{"formula": "CoCuF6", "sg": "R-3, rhombohedral", "case": "rhodium dopant on a cobalt site, 1 of 4 replaced", "xc": "r2SCAN+rVV10", "remark": "doubtful: it includes the strain energy of another functional's geometry", "substitution energy [eV]": 0.97}
{"formula": "anti-CdI2-type Ti2O", "case": "fluorine dopant on an oxygen site, 1 of 9 replaced", "xc": "DFT-HSE06", "substitution energy [eV]": 2.31}
{"formula": "chalcopyrite CdGeAs2", "case": "magnesium dopant on a germanium site, 1 of 8 replaced", "xc": "DFT-r2SCAN", "substitution energy [eV]": 0.34}
{"formula": "BaCa2MgSe4", "sg": "Cmcm, orthorhombic", "case": "bromine dopant on a selenium site (next to 4 Ca), 1 of 16 replaced", "xc": "PET-MAD-S 1.6 (machine-learned potential)", "substitution energy [eV]": -0.26}